Calculated properties

A 2D slab of Po₂Bi₂S (R3̄m) (1 layer) was studied in r²SCAN+D3(BJ), where its EA equals 4.19 eV.

Within rVV10+SOC, a 2D slab of NpI₃ (neptunium(III) iodide) (Cmcm) (2 layers) is found to have an EA of 4.48 eV.

A (112̄0) thin film of potassium scandium selenide KScSe₂ (about 14 Å thick (on the ordered crystal's own axes), with Cs for the outermost K) was studied in DFT (PBEsol), where its EA equals 2.24 eV.

Within HISS, the (001) surface of yttrium gallium fluoride YGaF₆ (Fm3̄m) (4.1 Å film) is found to have an EA of 3.19 eV.

Within rev-vdW-DF2, a 2D slab of WSSe (Pnma) (2 layers) is found to have an EA of 3.87 eV.

Within HISS+SOC, the (010) surface of BiNbO₄ (bismuth orthoniobate) (C2/c) (16.8 Å film) is found to have an EA of 4.78 eV.

The (010) surface of Ga₂NP (Cm) (7.0 Å film) was studied in DFT (PBEsol), where its EA equals 4.25 eV.

The (100) surface of B5As3Sb2 (C2) (7.8 Å film) was studied in DFT (PBEsol), where its EA equals 4.86 eV.

A 2D slab of InPbClI₂ (Cmcm) (1 layer) was studied in SOGGA, where its EA equals 3.35 eV.

The (112̄0) surface of Ga₃AlPSb₃ (P3m1) (10.5 Å film) was studied in HSE06 hybrid DFT, where its EA equals 3.76 eV.

The (100) surface of strontium cadmium oxide Sr₂CdO₃ (Immm) (10.6 Å film) was studied in rVV10, where its EA equals 3.16 eV.

Within HSE06 hybrid DFT, Cd incorporated on the Zn sublattice in a sheet of SnZnSSe (1 in 9) (remark: doubtful) is found to have an EA of 3.69 eV.

The (100) surface of gallium aluminum antimonide GaAlSb₂ (Pmn2₁) (17.3 Å film) was studied in DFT (PBEsol), where its EA equals 3.97 eV.

Within r²SCAN+rVV10, Sb incorporated on the S sublattice (site 1 of 2) in a sheet of ZrS₂Br₂ (25% Sb) (remark: doubtful) is found to have an EA of 5.23 eV.

Within HSE06 hybrid DFT, the (001) surface of SrH₄N₂ (I4₁/amd) (5.5 Å film) is found to have an EA of 1.31 eV.

The (100) surface of cadmium vanadium oxide CdVO₃ (Pnma) (14.3 Å film) was studied in r²SCAN+D3(BJ), where its EA equals 3.50 eV.

The (100) surface of RbKSc2As2O (I4mm) (4.3 Å film) was studied in r²SCAN+D3(BJ)-ATM, where its EA equals 1.27 eV.

Within r²SCAN+rVV10, the (001) surface of orthorhombic caesium permanganate (11.9 Å film) is found to have an EA of 5.08 eV.

Within sX-LDA, a (100) film of InAl2P2As (about 8 Å thick (on the ordered crystal's own axes)) is found to have an EA of 4.31 eV.

Within r2SCAN meta-GGA, the (110) surface of RaF₂ (radium difluoride) (Fm3̄m) (6.7 Å film) is found to have an EA of 0.54 eV.

Within HSE06 hybrid DFT, the (001) surface of zirconium tantalum oxide ZrTaO₄ (P2₁/c) (10.5 Å film) is found to have an EA of 3.32 eV.

Within DFT-LDA, the (010) surface of CsInBr3 (P-1) (22.5 Å film) is found to have an EA of 3.46 eV.

The (001) surface of Na4SnSe4 (P-421c) (10.9 Å film) was studied in vdW-DF3-opt1, where its EA equals 4.19 eV.

Within vdW-DF3-opt1, the (100) surface of AgGaS₂ (AGS) (Pmn2₁) (7.8 Å film) is found to have an EA of 4.47 eV.